ordered Sn0.25Si0.75C (P-43m) (uniaxially strained by -0.8% along [111]) was studied in GFN1-xTB (tight binding), where its E_strain equals 0.833 meV atom⁻¹ and its uniaxial stress (tension positive) equals -2.877 GPa.
Within MEAM (force field), MnFeCo6 (P4/mmm) (biaxially strained by +0.8% in the (110) plane) is found to have an E_strain of 1.507 meV atom⁻¹ and a mean in-plane stress σ∥ (positive = tensile) of 2.663 GPa.
Within PBE, ordered SnS0.2Te0.8 (I4/mmm) (biaxially strained by +1% in the (001) plane) is found to have an E_strain of 2.191 meV atom⁻¹ and a mean in-plane stress σ∥ (positive = tensile) of 1.103 GPa.
W2MoO9 (Cmmm) (+2% biaxial strain in the (001) plane) was studied in PET-MAD-S 1.6 (machine-learned potential), where its E_strain equals 15.44 meV atom⁻¹ and its mean in-plane stress σ∥ (positive = tensile) equals 8.051 GPa.
Within MACE-MPA-0 (machine-learned potential), PtPdAu6 (P4/mmm) (biaxially strained by +1.2% in the (001) plane) is found to have an E_strain of 1.431 meV atom⁻¹ and a mean in-plane stress σ∥ (positive = tensile) of 1.052 GPa.
In3GaN3As (P3m1) (biaxially strained by +2% in the (11-20) plane) was studied in r²SCAN, where its E_strain equals 7.278 meV atom⁻¹ and its mean in-plane stress σ∥ (positive = tensile) equals 3.152 GPa.
Within SevenNet-0 (machine-learned potential), Mg3FeSi2O8 (Pmc2_1) ([010] axis strained by +2.25%, remaining dimensions unchanged) is found to have an E_strain of 4.309 meV atom⁻¹ and a uniaxial stress (tension positive) of 5.566 GPa.
Ba3HfTi2O9 (Amm2) (uniaxially strained by +2% along [001]) was studied in PBE, where its E_strain equals 2.334 meV atom⁻¹ and its uniaxial stress (tension positive) equals 2.820 GPa.